DFT results

| crystal | symmetry | method | remark | formation energy [eV per atom] |
|---|---|---|---|---|
| Mo4S3Se3Te2 | P3m1 | DFT (LDA) | doubtful: it includes the strain energy of another functional's geometry | -0.5 |
| hexagonal intermetallic NbCuSn | P6_3/mmc | DFT (LDA) | doubtful: it includes the strain energy of another functional's geometry | 0.0 |
| orthorhombic barium magnesium oxide (Ba3MgO4) | Cmmm | r2SCAN+D3(BJ) | - | -2.6 |
| ScInN2 | C2/m | DFT (r2SCAN) | - | -1.0 |